Relaxed structures from a DFT study of Mn on Y's site in Y2O3 (Ia-3)

They can include metastable forms and reference structures, such as a clean host or a free molecule. Learned potentials proposed many of the starting structures, and made any amorphous part.

A periodic cell (MnO96Y63, charge -1, net moment 5 μB), relaxed in HSE06:
160
Lattice="0 -10.6089 -10.6089 -10.6089 10.6089 0 10.6089 0 -10.6089" pbc="T T T"
O 6.797 -6.685 -20.176
O 9.567 -9.117 -19.838
O 1.381 -1.035 -19.737
Y 7.605 -5.306 -18.565
Y -2.295 -0.008 -18.57
Y 5.297 -2.657 -18.217
Y -0.001 2.652 -18.214
O 9.229 -6.347 -17.406
O 3.919 -4.262 -17.405
O 1.38 1.045 -17.403
O 6.349 -6.794 -17.296
O 1.033 -3.817 -17.29
O -1.043 -1.491 -17.299
O 6.794 -3.925 -16.959
O 3.81 -1.383 -16.957
O -1.489 1.382 -16.958
Y 5.307 -10.606 -15.916
Y 7.961 -7.599 -15.905
Y 5.304 -5.304 -15.913
Y 2.648 -3.01 -15.922
Y -2.648 -2.303 -15.921
Y 0 0 -15.913
Y 5.302 -0.003 -15.911
Y 2.647 2.303 -15.906
O 3.815 -6.684 -14.868
O -1.492 -3.923 -14.866
O 9.128 -3.923 -14.878
O 1.489 -1.382 -14.869
O -3.81 1.383 -14.87
O 4.26 -3.815 -14.531
O -4.256 -1.485 -14.536
O 6.348 -1.494 -14.53
O 1.043 1.491 -14.528
O -1.033 3.817 -14.537
O 3.927 -9.561 -14.428
O 6.69 -6.347 -14.422
O 1.38 -4.262 -14.421
O -1.38 -1.045 -14.424
O 3.921 1.044 -14.419
Y 5.311 -7.952 -13.61
Y 0.001 -2.652 -13.612
Y -2.303 -5.304 -13.262
Y 3.003 -5.303 -13.261
Y -2.997 0.005 -13.257
Y 2.295 0.008 -13.257
Y 7.608 -0.007 -13.256
Y -2.269 5.301 -13.221
Y 0 -7.957 -12.912
Y -5.306 -2.651 -12.916
Y 5.312 -2.657 -12.904
Y 0.003 2.693 -12.878
O 1.38 -6.346 -12.099
O -3.918 -4.257 -12.1
O 6.681 -4.271 -12.096
O -6.679 -1.04 -12.106
O 3.922 -1.045 -12.098
O -1.381 1.035 -12.09
O 1.392 4.256 -12.109
O 4.257 -6.796 -11.99
O -1.041 -3.815 -11.989
O 1.042 -1.492 -11.989
O -4.259 1.492 -11.989
O 6.35 1.489 -11.989
O 4.269 3.823 -11.99
O -1.048 6.805 -12.001
O 1.491 -9.222 -11.656
O -1.49 -6.684 -11.65
O 3.812 -3.924 -11.651
O -3.811 -1.38 -11.653
O 6.796 -1.386 -11.651
O -1.5 3.913 -11.657
O 1.487 1.377 -11.642
Y 2.653 -7.607 -10.609
Y 0 -5.304 -10.609
Y -2.653 -3.001 -10.609
Y -7.974 -2.323 -10.608
Y 2.652 -2.301 -10.61
Y -5.305 0 -10.609
Y -0.004 0.004 -10.608
Y 5.304 0 -10.609
Y -2.635 2.323 -10.61
Y 7.956 2.301 -10.608
Y 2.612 3.036 -10.605
Y -5.3 5.304 -10.605
Mn 0.001 5.304 -10.609
Y -2.612 7.573 -10.612
O 1.49 -3.925 -9.568
O -1.491 -1.387 -9.562
O -6.798 1.38 -9.565
O 3.813 1.386 -9.566
O -3.828 3.918 -9.559
O 1.5 6.696 -9.561
O -1.487 9.232 -9.576
O 1.041 -6.794 -9.229
O -4.257 -3.813 -9.228
O -6.35 -1.492 -9.229
O 4.259 -1.489 -9.229
O -1.05 1.477 -9.223
O 1.048 3.804 -9.217
O -4.269 6.786 -9.228
O -1.38 -4.263 -9.119
O 1.381 -1.048 -9.117
O -3.93 1.04 -9.112
O 6.687 1.045 -9.12
O -6.691 4.257 -9.118
O 3.928 4.271 -9.122
O -1.392 6.353 -9.109
Y 0 -2.652 -8.306
Y -5.303 2.651 -8.302
Y 5.296 2.657 -8.314
Y -0.004 7.916 -8.34
Y 2.303 -5.305 -7.956
Y -7.612 -0.005 -7.961
Y -2.307 0.001 -7.955
Y 3.001 0.007 -7.961
Y -2.982 5.306 -7.974
Y 2.269 5.308 -7.997
Y 0.001 2.669 -7.627
Y -5.299 7.953 -7.612
O -3.927 -1.048 -6.79
O 1.38 1.045 -6.797
O -1.386 4.254 -6.781
O -6.685 6.348 -6.797
O -3.922 9.565 -6.799
O 1.047 -3.814 -6.691
O -1.044 -1.493 -6.685
O -6.353 1.485 -6.682
O 4.261 1.494 -6.687
O -4.264 3.807 -6.679
O 3.819 -1.377 -6.352
O -9.117 3.923 -6.352
O -1.497 1.375 -6.345
O 1.481 3.923 -6.34
O -3.812 6.684 -6.35
Y 0.001 -5.301 -5.3
Y -2.648 -2.308 -5.299
Y 0 0 -5.304
Y 2.648 2.308 -5.31
Y -2.654 2.998 -5.305
Y -5.305 5.304 -5.304
Y -0.001 5.301 -5.309
Y -7.955 7.611 -5.304
O 1.497 -1.375 -4.264
O -3.819 1.377 -4.256
O -6.797 3.925 -4.259
O 1.044 1.493 -3.924
O -1.047 3.814 -3.918
O -6.345 6.802 -3.93
O -1.38 -1.045 -3.812
O -3.924 4.261 -3.811
O -9.223 6.355 -3.828
Y -0.001 -2.669 -2.982
Y -5.31 2.656 -2.997
Y 2.307 -0.001 -2.654
Y -7.627 5.303 -2.635
O -1.381 1.048 -1.492
O -9.559 9.132 -1.386
O -6.781 6.691 -1.05
Y -5.309 5.305 -0.004
Y -10.605 10.605 -0.001

A periodic cell (MnO96Y63, net moment 4 μB), relaxed in HSE06:
160
Lattice="0 -10.6089 -10.6089 -10.6089 10.6089 0 10.6089 0 -10.6089" pbc="T T T"
O 6.78 -6.683 -20.168
O 9.56 -9.109 -19.829
O 1.382 -1.088 -19.738
Y 7.609 -5.309 -18.56
Y -2.312 0.01 -18.561
Y 5.306 -2.659 -18.222
Y -0.004 2.656 -18.204
O 9.228 -6.338 -17.374
O 3.908 -4.269 -17.437
O 1.378 1.041 -17.411
O 6.345 -6.797 -17.287
O 1.044 -3.809 -17.345
O -1.056 -1.484 -17.3
O 3.821 -1.388 -16.963
O 6.802 -3.93 -16.949
O -1.492 1.389 -16.947
Y 7.954 -7.597 -15.89
Y 5.304 -5.305 -15.914
Y 2.655 -3.012 -15.937
Y -2.659 -2.296 -15.916
Y 0 0 -15.914
Y 5.311 -0.009 -15.913
Y 2.659 2.296 -15.911
Y 0.007 5.301 -15.889
O 3.807 -6.679 -14.878
O -1.484 -3.922 -14.885
O 1.492 -1.389 -14.88
O -3.821 1.388 -14.864
O 9.123 -3.931 -14.781
O 1.381 -4.271 -14.453
O 4.263 -3.812 -14.54
O -4.26 -1.473 -14.529
O 6.36 -1.497 -14.527
O 1.056 1.484 -14.527
O -1.044 3.809 -14.482
O 3.916 -9.553 -14.432
O 6.701 -6.34 -14.39
O -1.378 -1.041 -14.416
O 3.932 1.038 -14.424
Y 5.303 -7.95 -13.605
Y 0.004 -2.656 -13.623
Y -2.299 -5.301 -13.269
Y 3 -5.3 -13.267
Y -2.995 0.019 -13.255
Y 2.312 -0.01 -13.266
Y 7.616 -0.009 -13.249
Y -2.232 5.279 -13.183
Y -0.001 -7.95 -12.914
Y 5.329 -2.661 -12.904
Y -5.303 -2.645 -12.915
Y 0.056 2.672 -12.88
O 1.445 4.226 -12.164
O 1.379 -6.341 -12.099
O -3.921 -4.256 -12.102
O 6.74 -4.271 -12.079
O 3.935 -1.055 -12.103
O -6.699 -1.047 -12.098
O -1.382 1.088 -12.089
O 4.251 -6.791 -11.992
O -1.04 -3.814 -11.996
O 1.049 -1.5 -11.998
O -4.247 1.512 -11.978
O 6.354 1.483 -11.989
O 4.285 3.815 -11.987
O -0.87 6.644 -11.845
O 1.488 -9.218 -11.654
O -1.494 -6.682 -11.656
O 3.829 -3.926 -11.659
O -3.812 -1.373 -11.652
O 6.809 -1.397 -11.645
O 1.502 1.363 -11.641
O -1.299 4.016 -11.465
Y -0.001 -10.597 -10.6
Y 2.65 -7.605 -10.606
Y -5.302 -5.3 -10.614
Y 0 -5.305 -10.609
Y -2.65 -3.004 -10.612
Y -7.992 -2.327 -10.64
Y 2.658 -2.307 -10.611
Y -5.304 0 -10.609
Y 0.001 -0.012 -10.618
Y 5.304 0 -10.609
Y -2.617 2.327 -10.578
Y 7.951 2.307 -10.607
Y 2.623 3.047 -10.647
Y -5.307 5.3 -10.604
Mn 0 5.304 -10.609
Y -2.623 7.562 -10.572
O 1.299 6.593 -9.753
O 1.494 -3.927 -9.562
O -1.488 -1.391 -9.564
O -6.797 1.373 -9.566
O 3.8 1.396 -9.573
O -3.824 3.921 -9.57
O -1.502 9.246 -9.577
O 0.87 3.965 -9.373
O 1.04 -6.795 -9.222
O -4.251 -3.818 -9.226
O -6.362 -1.512 -9.24
O 4.255 -1.483 -9.229
O -1.038 1.464 -9.227
O -4.285 6.794 -9.231
O -1.379 -4.268 -9.119
O 1.377 -1.051 -9.125
O -3.91 1.047 -9.12
O 6.674 1.055 -9.115
O -6.688 4.256 -9.116
O 3.869 4.271 -9.139
O -1.444 6.383 -9.054
Y 0.001 -2.659 -8.304
Y -5.306 2.645 -8.303
Y 5.28 2.661 -8.314
Y -0.056 7.937 -8.338
Y -7.613 -0.019 -7.963
Y -2.302 -0.015 -7.953
Y 2.993 0.009 -7.969
Y -3.007 5.306 -7.958
Y 2.232 5.33 -8.035
Y 2.299 -5.308 -7.949
Y -0.034 2.674 -7.648
Y -5.311 7.961 -7.607
O -3.916 -1.056 -6.786
O 1.366 1.062 -6.816
O -1.394 4.249 -6.789
O -6.692 6.351 -6.795
O -3.932 9.571 -6.794
O 1.033 -3.824 -6.677
O -1.042 -1.5 -6.674
O -6.349 1.473 -6.689
O 4.249 1.497 -6.691
O -4.271 3.801 -6.678
O 3.805 -1.371 -6.352
O -1.485 1.385 -6.363
O 1.485 3.931 -6.437
O -9.125 3.922 -6.333
O -3.824 6.691 -6.345
Y -2.643 -2.318 -5.281
Y 0 0 -5.305
Y 5.298 0.009 -5.305
Y 2.643 2.318 -5.328
Y -2.654 2.997 -5.304
Y -5.304 5.304 -5.305
Y -0.007 5.308 -5.329
Y -7.955 7.612 -5.305
O -3.805 1.371 -4.258
O -6.785 3.918 -4.265
O 1.485 -1.385 -4.247
O 1.042 1.5 -3.935
O -1.033 3.823 -3.932
O -6.338 6.808 -3.931
O -1.366 -1.062 -3.794
O -3.917 4.258 -3.815
O -9.215 6.36 -3.821
Y 0.034 -2.674 -2.961
Y -5.298 2.648 -3.002
Y 2.302 0.014 -2.657
Y -7.602 5.302 -2.652
O -1.377 1.051 -1.484
O -9.571 9.145 -1.382
O -6.785 6.688 -1.039

A periodic cell (MnO96Y63, charge +2, net moment 4 μB), relaxed in HSE06:
160
Lattice="0 -10.6089 -10.6089 -10.6089 10.6089 0 10.6089 0 -10.6089" pbc="T T T"
O 6.755 -6.686 -20.177
O 9.555 -9.134 -19.835
O 1.387 -1.118 -19.719
Y 7.602 -5.309 -18.564
Y -2.325 0.012 -18.556
Y 5.301 -2.658 -18.222
Y -0.001 2.652 -18.218
O 9.223 -6.351 -17.386
O 3.887 -4.273 -17.437
O 1.044 -3.805 -17.359
O 1.377 1.036 -17.407
O 6.341 -6.802 -17.293
O -1.049 -1.489 -17.291
O 6.789 -3.93 -16.957
O 3.82 -1.381 -16.964
O -1.497 1.379 -16.956
Y 7.947 -7.612 -15.908
Y -0.005 -5.3 -15.902
Y 5.298 -5.309 -15.92
Y 2.66 -2.996 -15.923
Y -2.658 -2.302 -15.893
Y -0.002 0.019 -15.894
Y 2.656 2.31 -15.916
O 3.803 -6.682 -14.874
O -1.479 -3.924 -14.875
O 1.493 -1.372 -14.875
O -3.822 1.379 -14.863
O 9.118 -3.934 -14.805
O 4.266 -3.807 -14.542
O -4.265 -1.49 -14.518
O 6.36 -1.483 -14.531
O 1.049 1.511 -14.517
O -1.043 3.8 -14.483
O 3.914 -9.561 -14.429
O 6.698 -6.347 -14.408
O 1.387 -4.258 -14.449
O -1.381 -1.038 -14.411
O 3.926 1.052 -14.43
Y 5.302 -7.953 -13.609
Y 0.006 -2.648 -13.61
Y -2.309 -5.301 -13.256
Y 3.01 -5.297 -13.263
Y -3 0.016 -13.256
Y 2.32 0.002 -13.266
Y 7.619 0.003 -13.265
Y -2.25 5.275 -13.254
Y 0.002 -7.945 -12.91
Y 5.328 -2.653 -12.919
Y -5.297 -2.642 -12.906
Y 0.02 2.651 -12.882
O 1.388 -6.342 -12.103
O -3.95 -4.266 -12.095
O 6.763 -4.26 -12.103
O -6.712 -1.044 -12.087
O 3.946 -1.047 -12.108
O -1.379 1.113 -12.102
O 4.281 -6.774 -11.987
O -1.052 -3.811 -11.993
O 1.057 -1.477 -11.996
O -4.244 1.512 -11.975
O 6.344 1.49 -11.985
O 4.169 3.819 -11.987
O 1.239 4.459 -11.945
O -0.821 6.549 -11.911
O -1.495 -6.684 -11.653
O -3.822 -1.372 -11.651
O 1.494 1.424 -11.664
O 1.485 -9.225 -11.645
O 3.861 -3.922 -11.649
O 6.847 -1.408 -11.649
O -1.294 4.015 -11.438
Y -7.957 -2.251 -10.675
Mn -0.006 5.194 -10.718
Y -2.582 7.575 -10.667
Y -0.012 -10.585 -10.619
Y 2.659 -7.596 -10.612
Y 0 -5.302 -10.609
Y -2.655 -3.005 -10.607
Y 2.665 -2.309 -10.615
Y -5.297 0.012 -10.603
Y 0.007 -0.014 -10.609
Y 5.31 -0.005 -10.609
Y -2.635 2.302 -10.561
Y 7.945 2.311 -10.608
Y 2.617 3.029 -10.588
Y -5.278 5.304 -10.617
Y 5.29 5.308 -10.597
O 1.146 6.525 -9.812
O 1.496 -3.925 -9.571
O -1.484 -1.385 -9.575
O -6.793 1.384 -9.561
O 3.791 1.391 -9.573
O -3.797 3.923 -9.558
O -1.485 9.179 -9.548
O 0.833 3.952 -9.394
O -1.06 6.141 -9.321
O 1.052 -6.796 -9.229
O -4.272 -3.825 -9.23
O -6.367 -1.496 -9.244
O 4.281 -1.508 -9.236
O -1.04 1.46 -9.225
O -4.08 6.797 -9.23
O -1.385 -4.265 -9.119
O 1.386 -1.047 -9.133
O 6.672 1.048 -9.111
O -3.911 1.054 -9.121
O -6.662 4.278 -9.128
O 3.843 4.265 -9.115
Y 0.002 -2.659 -8.311
Y -5.313 2.65 -8.307
Y 5.283 2.651 -8.303
Y -0.014 8.039 -8.275
Y 2.31 -5.304 -7.963
Y -2.303 -0.023 -7.95
Y 3 -0.01 -7.96
Y 2.228 5.296 -7.968
Y -7.6 0 -7.948
Y -2.993 5.24 -7.923
Y -0.045 2.65 -7.636
Y -5.271 7.955 -7.618
O -3.922 -1.055 -6.792
O 1.368 1.056 -6.818
O -1.379 4.267 -6.786
O -6.663 6.35 -6.8
O -3.92 9.557 -6.781
O 1.046 -3.822 -6.688
O -1.045 -1.499 -6.681
O -6.345 1.493 -6.689
O 4.251 1.482 -6.687
O -4.242 3.831 -6.698
O 3.829 -1.392 -6.36
O -1.487 1.391 -6.36
O 1.488 3.924 -6.436
O -3.79 6.669 -6.354
O -9.125 3.923 -6.35
Y 0.005 -5.311 -5.316
Y -2.652 -2.315 -5.293
Y -5.298 -0.001 -5.303
Y -0.002 -0.006 -5.31
Y 5.298 -0.001 -5.303
Y 2.649 2.306 -5.322
Y -2.653 2.994 -5.282
Y -5.307 5.308 -5.291
Y -7.947 7.608 -5.324
O 1.489 -1.396 -4.256
O -3.816 1.386 -4.254
O -6.813 3.939 -4.245
O 1.039 1.495 -3.934
O -1.038 3.825 -3.927
O -6.36 6.789 -3.895
O -1.366 -1.066 -3.797
O -3.932 4.256 -3.809
O -9.22 6.339 -3.837
Y 0.045 -2.677 -2.996
Y -5.322 2.653 -2.99
Y 2.29 0.024 -2.672
Y -7.627 5.347 -2.646
O -1.379 1.047 -1.48
O -9.586 9.142 -1.387
O -6.84 6.696 -0.998

A periodic cell (MnO96Y63, charge +1, net moment 3 μB), relaxed in HSE06:
160
Lattice="0 -10.6089 -10.6089 -10.6089 10.6089 0 10.6089 0 -10.6089" pbc="T T T"
O 6.772 -6.691 -20.175
O 9.565 -9.144 -19.836
O 1.377 -1.126 -19.731
Y 7.607 -5.311 -18.564
Y -2.303 -0.017 -18.566
Y 5.306 -2.657 -18.223
Y -0.004 2.646 -18.217
O 9.226 -6.352 -17.382
O 3.904 -4.265 -17.432
O 1.04 -3.813 -17.356
O 1.377 1.038 -17.411
O 6.348 -6.802 -17.289
O -1.039 -1.517 -17.319
O 6.801 -3.93 -16.955
O 3.82 -1.384 -16.967
O -1.495 1.371 -16.958
Y 7.956 -7.61 -15.9
Y 5.306 -5.306 -15.916
Y 2.656 -3.001 -15.932
Y -2.647 -2.308 -15.916
Y 0.002 -0.001 -15.916
Y 2.65 2.306 -15.916
O 3.811 -6.681 -14.877
O -1.477 -3.926 -14.875
O 1.498 -1.374 -14.874
O -3.817 1.381 -14.865
O 9.121 -3.93 -14.791
O 1.387 -4.26 -14.45
O 4.264 -3.809 -14.543
O -4.252 -1.485 -14.531
O 6.357 -1.487 -14.533
O 1.043 1.515 -14.514
O -1.036 3.81 -14.476
O 3.921 -9.559 -14.433
O 6.708 -6.347 -14.4
O -1.374 -1.041 -14.421
O 3.924 1.05 -14.43
Y 5.306 -7.954 -13.609
Y 0.008 -2.649 -13.615
Y -2.299 -5.305 -13.262
Y 3.006 -5.3 -13.269
Y -2.991 0.017 -13.261
Y 2.307 0.015 -13.266
Y 7.613 -0.001 -13.26
Y -2.237 5.276 -13.219
Y 0.001 -7.956 -12.912
Y 5.322 -2.651 -12.916
Y -5.29 -2.646 -12.915
Y 0.029 2.696 -12.85
O 1.384 -6.347 -12.104
O -3.924 -4.268 -12.096
O 6.746 -4.268 -12.105
O -6.695 -1.053 -12.1
O 3.934 -1.043 -12.108
O -1.373 1.124 -12.101
O 4.265 -6.784 -11.992
O -1.039 -3.813 -11.994
O 1.048 -1.467 -11.996
O -4.242 1.509 -11.979
O 6.345 1.494 -11.987
O 4.181 3.814 -11.987
O 1.264 4.482 -11.914
O -0.819 6.606 -11.874
O -1.491 -6.688 -11.653
O 3.84 -3.921 -11.657
O -3.807 -1.374 -11.656
O 6.822 -1.403 -11.653
O 1.486 -9.231 -11.649
O 1.495 1.439 -11.649
O -1.301 4.041 -11.432
Y -7.974 -2.324 -10.654
Y 2.652 -7.606 -10.612
Y 0.002 -5.306 -10.612
Y 5.307 -5.308 -10.614
Y -2.649 -3.005 -10.611
Y 2.659 -2.302 -10.617
Y -5.303 -0.001 -10.611
Y 0.004 0 -10.609
Y 5.306 -0.001 -10.612
Y -2.631 2.322 -10.569
Y 7.954 2.3 -10.606
Y 2.61 3.064 -10.584
Mn 0.002 5.303 -10.611
Y -2.606 7.542 -10.639
O 1.305 6.566 -9.791
O 1.495 -3.923 -9.571
O -1.482 -1.38 -9.574
O -6.798 1.371 -9.567
O 3.79 1.401 -9.571
O -3.83 3.915 -9.572
O -1.491 9.168 -9.574
O 0.822 4.001 -9.349
O -1.26 6.124 -9.309
O 1.043 -6.798 -9.229
O -4.262 -3.827 -9.231
O -6.363 -1.511 -9.244
O 4.267 -1.496 -9.236
O -1.037 1.473 -9.224
O -4.177 6.793 -9.236
O -1.381 -4.264 -9.119
O 1.382 -1.042 -9.133
O 6.679 1.041 -9.115
O -3.91 1.05 -9.123
O -6.682 4.266 -9.127
O 3.866 4.266 -9.119
Y -0.025 7.911 -8.373
Y 0.002 -2.655 -8.311
Y -5.315 2.643 -8.308
Y 5.29 2.649 -8.307
Y 2.302 -5.306 -7.961
Y -7.615 -0.02 -7.962
Y -2.302 -0.014 -7.952
Y 2.999 -0.001 -7.963
Y -2.98 5.26 -7.979
Y 2.241 5.33 -8.004
Y -0.041 2.67 -7.63
Y -5.284 7.952 -7.619
O -3.918 -1.052 -6.79
O 1.369 1.059 -6.817
O -1.386 4.264 -6.78
O -6.675 6.348 -6.803
O -3.92 9.557 -6.793
O 1.039 -3.821 -6.686
O -1.043 -1.497 -6.68
O -6.354 1.482 -6.692
O 4.255 1.485 -6.69
O -4.251 3.815 -6.699
O 3.823 -1.386 -6.358
O -1.487 1.391 -6.358
O 1.492 3.928 -6.433
O -3.793 6.671 -6.367
O -9.128 3.923 -6.348
Y -2.647 -2.313 -5.288
Y -5.302 -0.001 -5.307
Y 0.002 -0.001 -5.307
Y 5.306 -0.002 -5.307
Y 2.651 2.311 -5.326
Y -2.658 3 -5.294
Y -10.605 5.301 -5.306
Y -5.303 5.303 -5.307
Y -0.001 5.306 -5.308
Y -7.947 7.607 -5.32
O 1.49 -1.394 -4.256
O -3.819 1.384 -4.256
O -6.813 3.936 -4.247
O 1.046 1.494 -3.935
O -1.036 3.819 -3.928
O -6.354 6.792 -3.915
O -1.366 -1.061 -3.797
O -3.93 4.259 -3.811
O -9.219 6.343 -3.833
Y 0.045 -2.673 -2.984
Y -5.321 2.654 -2.995
Y 2.306 0.011 -2.663
Y -7.626 5.346 -2.635
O -1.378 1.04 -1.481
O -9.568 9.134 -1.39
O -6.776 6.691 -1.042
Y -0.001 -0.002 -0.005
Y -5.304 5.306 0

A periodic cell (MnO96Y63, net moment 4 μB), relaxed in HSE06:
160
Lattice="0 -10.6089 -10.6089 -10.6089 10.6089 0 10.6089 0 -10.6089" pbc="T T T"
O 6.78 -6.683 -20.168
O 9.56 -9.109 -19.83
O 1.382 -1.088 -19.739
Y 7.609 -5.309 -18.56
Y -2.312 0.01 -18.562
Y 5.307 -2.659 -18.222
Y -0.004 2.656 -18.205
O 9.228 -6.338 -17.375
O 3.908 -4.269 -17.438
O 1.378 1.041 -17.412
O 6.346 -6.797 -17.288
O 1.045 -3.809 -17.345
O -1.056 -1.484 -17.3
O 6.802 -3.93 -16.95
O 3.821 -1.388 -16.964
O -1.492 1.389 -16.948
Y 7.954 -7.597 -15.89
Y 5.305 -5.305 -15.914
Y 2.655 -3.012 -15.938
Y -2.659 -2.296 -15.917
Y 0 0 -15.914
Y 2.659 2.296 -15.911
Y 0.007 5.301 -15.89
O 3.807 -6.679 -14.878
O -1.484 -3.922 -14.886
O 1.492 -1.389 -14.881
O -3.821 1.388 -14.865
O 9.124 -3.931 -14.782
O 1.381 -4.271 -14.454
O 4.264 -3.812 -14.54
O -4.26 -1.473 -14.53
O 6.36 -1.497 -14.528
O 1.056 1.484 -14.528
O -1.044 3.809 -14.483
O 3.916 -9.553 -14.433
O 6.701 -6.34 -14.391
O -1.378 -1.041 -14.417
O 3.932 1.038 -14.425
Y 5.303 -7.95 -13.606
Y 0.005 -2.656 -13.624
Y -2.299 -5.301 -13.269
Y 3 -5.3 -13.268
Y -2.995 0.019 -13.256
Y 2.312 -0.01 -13.266
Y 7.616 -0.009 -13.25
Y -2.232 5.279 -13.183
Y -0.001 -7.95 -12.915
Y 5.329 -2.661 -12.904
Y -5.303 -2.645 -12.916
Y 0.056 2.672 -12.881
O 1.445 4.226 -12.165
O 1.379 -6.341 -12.099
O -3.921 -4.256 -12.103
O 6.74 -4.271 -12.08
O 3.935 -1.055 -12.104
O -6.699 -1.047 -12.098
O -1.382 1.088 -12.09
O 4.251 -6.791 -11.993
O -1.04 -3.814 -11.997
O 1.049 -1.5 -11.998
O -4.247 1.512 -11.979
O 6.355 1.483 -11.989
O 4.285 3.815 -11.988
O -0.87 6.644 -11.846
O 1.488 -9.218 -11.655
O -1.494 -6.682 -11.656
O 3.829 -3.926 -11.66
O -3.812 -1.373 -11.653
O 6.809 -1.397 -11.645
O 1.502 1.363 -11.642
O -1.299 4.016 -11.466
Y -0.001 -10.597 -10.601
Y 2.65 -7.605 -10.607
Y 0 -5.305 -10.61
Y -2.65 -3.004 -10.613
Y -7.992 -2.327 -10.641
Y 2.658 -2.307 -10.612
Y -5.304 0 -10.61
Y 0.001 -0.012 -10.618
Y 5.305 0 -10.61
Y -2.617 2.327 -10.579
Y 7.951 2.307 -10.607
Y 2.623 3.047 -10.647
Y -5.307 5.3 -10.605
Mn 0 5.304 -10.61
Y -2.623 7.562 -10.572
O 1.299 6.593 -9.753
O 1.494 -3.927 -9.563
O -1.488 -1.391 -9.564
O -6.797 1.373 -9.566
O 3.8 1.396 -9.574
O -3.824 3.921 -9.57
O -1.502 9.246 -9.577
O 0.87 3.965 -9.374
O 1.04 -6.795 -9.223
O -4.251 -3.818 -9.227
O -6.361 -1.512 -9.241
O 4.255 -1.483 -9.23
O -1.038 1.464 -9.227
O -4.284 6.794 -9.231
O -1.379 -4.268 -9.12
O 1.377 -1.051 -9.126
O -3.91 1.047 -9.121
O 6.674 1.055 -9.116
O -6.688 4.256 -9.117
O 3.869 4.271 -9.14
O -1.444 6.383 -9.054
Y 0.001 -2.659 -8.305
Y -5.306 2.645 -8.304
Y 5.28 2.661 -8.315
Y -0.056 7.937 -8.339
Y 2.3 -5.308 -7.95
Y -7.613 -0.019 -7.964
Y -2.301 -0.015 -7.953
Y 2.993 0.009 -7.969
Y -3.006 5.307 -7.958
Y 2.232 5.33 -8.036
Y -0.034 2.674 -7.649
Y -5.311 7.961 -7.608
O -3.916 -1.056 -6.787
O 1.366 1.062 -6.816
O -1.393 4.249 -6.789
O -6.692 6.351 -6.795
O -3.932 9.571 -6.794
O 1.033 -3.824 -6.678
O -1.042 -1.5 -6.675
O -6.349 1.473 -6.69
O 4.249 1.497 -6.692
O -4.27 3.801 -6.678
O 3.805 -1.371 -6.352
O -1.485 1.385 -6.363
O 1.486 3.931 -6.438
O -9.124 3.922 -6.334
O -3.824 6.691 -6.345
Y -2.643 -2.318 -5.281
Y -5.298 -0.009 -5.305
Y 0 0 -5.305
Y 5.298 0.009 -5.306
Y 2.643 2.318 -5.329
Y -2.654 2.997 -5.305
Y -5.304 5.304 -5.305
Y -0.007 5.308 -5.33
Y -7.955 7.612 -5.306
O -3.805 1.371 -4.258
O -6.785 3.918 -4.265
O 1.485 -1.385 -4.247
O 1.042 1.5 -3.936
O -1.033 3.824 -3.933
O -6.338 6.808 -3.932
O -1.366 -1.062 -3.794
O -3.917 4.258 -3.815
O -9.215 6.36 -3.821
Y 0.034 -2.674 -2.962
Y -5.298 2.648 -3.003
Y 2.302 0.014 -2.657
Y -7.602 5.302 -2.652
O -1.377 1.051 -1.484
O -9.571 9.145 -1.383
O -6.785 6.688 -1.04
Y -5.301 5.309 -0.006
